Computed values

initially clean InP(110) after adsorption of 10.9 Cl atoms per nm², in-plane supercell area: 1.47 nm2 by r2SCAN+rVV10 (remark: a rebuilt layer, which a real surface needn't reach) → mean Bader charge before the modification, lifted surface In bonded to 3 Cl of the added atoms 0.87 e, ⟨q_Bader⟩ after modification, lifted surface In bonded to 3 added Cl 1.17 e
polar orthorhombic HfO2 (space group 29) with a cation-site Ce fraction of 12.5%, Hf28Ce4O64 SQS (one configuration), (111) film strained biaxially by 0%, collective polarization reversal with role reversal of polar and spacer layers by r2SCAN+rVV10 (remark: another path to the same state is lower) → saddle-point volume per cation site 35.44 Å^3, computed energy gap (at the transition state) 2.4 eV